First-principles data

HfTiZr2O8 (space group I-42m), +0.75% biaxial strain in the (001) plane
functional: PBEsol
calculated smallest direct gap: 3.567 eV

TiSiO4 (space group Pmn21)
functional: rigid-ion Morse (force field)
volume: 9 Å³ per atom

ZnCdS2 (space group P3m1, No. 156)
functional: revPBE
remark: without LO-TO splitting
top optical phonon: 299 cm⁻¹

moissanite-6H (SiC)
functional: PBEsol
elastic Debye temperature: 1145 K
expt.: Debye temperature = 1200 K (6H, 300 K)

Zr2HfN3 (space group P-6m2, No. 187)
functional: r²SCAN
density of states within about 0.4 eV of the Fermi level: 0.240 states/eV per atom

Al2NiCo (space group P4/mmm, No. 123), +2.4% biaxial strain in (100), no Poisson relaxation
functional: PET-OMAD-S (machine-learned potential)
remark: without LO-TO splitting
top optical phonon: 342 cm⁻¹

InScN2 (space group I4_1/amd, No. 141)
functional: PET-OMAD-S (machine-learned potential)
volume: 12 Å³ per atom

BaN2 (space group C2/c, No. 15), -1.2% uniaxial deformation along [100]
functional: r²SCAN
longest distance from Ba to its first shell of neighbours: 3.051 Å
mean transverse strain: 0.415 %

GeScInSe4 (space group I-4m2, No. 119), -3% uniaxial deformation along [001]
functional: PBEsol
mean transverse strain: 0.498 %

W2Se3Te (space group Imm2, No. 44), (010) biaxial strain, ε = -0.5%
functional: PET-MAD-S 1.6+D3(BJ) (machine-learned potential)
volume: 22 Å³ per atom

Mn5Si3-type Mo5Si3, -1% uniaxial deformation along [0001]
functional: r²SCAN
lattice constant a: 7.290 Å
lattice constant c: 4.993 Å
density: 8.151 g/cm³
mean distance to the nearest neighbour: 2.506 Å
shortest distance from Mo to its first shell of neighbours: 2.496 Å
longest distance from Mo to its first shell of neighbours: 3.088 Å
expt.: unstrained Mo5Si3 (Mn5Si3 type, P63/mcm): a = 7.27, c = 4.992 Å (stabilised with traces of carbon); unstrained Mo5Si3 (hexagonal, P63/mcm): density = 8.17 g/cm³ (stabilized by carbon)

Ti2ZrPb3O9 (space group Cmmm, No. 65)
functional: AM05
remark: doubtful
hole mass (harmonic mean over directions): 0.490 m_e